DFT results

r2SCAN run on Ba5Y8Zn4O21 (I4/m) finished: mean Bader basin volume (Ba) = 23.1 Å³, mean Bader basin volume (Y) = 12.1 Å³, mean Bader basin volume (Zn) = 9.5 Å³, mean Bader basin volume (O) = 13.8 Å³
r2SCAN run on Sc₂RhGe₂ (P4/mbm) finished: colour CIELAB (L*) = 73, colour CIELAB (a*) = 3, colour CIELAB (b*) = -5, colour CIELAB (C*) = 5
r2SCAN+U+rVV10 run on manganese(IV) fluoride (MnF₄) (Cmce) finished: mean Bader charge (Mn) = 2.27 e, mean Bader charge (F) = -0.57 e
r2SCAN run on YRhCu (Cmcm) finished: states at the Fermi level per eV per atom of its element (Y 4d) = 0.48, states at the Fermi level per eV per atom of its element (Rh 4d) = 0.31, states at the Fermi level per eV per atom of its element (Cu 3d) = 0.12
r2SCAN run on Pd₅Cu₂In (I4/mmm) finished: unscreened plasma energy of free electrons = 4.58 eV, least unscreened plasma energy over polarisations = 4.42 eV, plasmonic quality −ε1/ε2 at 633 nm = 0.53, sunlight absorbed by an opaque piece = 33 %, daylight through a 10 nm film = 26 %, width of hyperbolic range = 0.00 eV
r2SCAN shifted to the HSE06 gap run on Rb₂AgBrF₈ (Immm) finished: refractive index at 589 nm (along a) = 1.43, refractive index at 589 nm (along b) = 1.81, refractive index at 589 nm (along c) = 1.84
r2SCAN+rVV10 run on CH₆Br₃HgP (P1) finished: electrons per atom (filled shells, Hg 5d) = 10, band centre from the valence band top (filled shells, Hg 5d) = -5.46 eV, electrons per atom (filled shells, C 2p) = 3.6, electrons per atom (filled shells, P 3p) = 2.9, electrons per atom (filled shells, H 1s) = 0.7, band centre from the valence band top (filled shells, H 1s) = -5.64 eV
r2SCAN run on La₂Pt₆Ge (C2/m) finished: quadrupole coupling size (Ge) = 30.1 MHz, highest NQR line (Ge) = 5.00 MHz